First-principles data

Ca3SbP (Pm-3m) was studied in r2SCAN+rVV10, where its formation energy equals -1.2 eV/atom.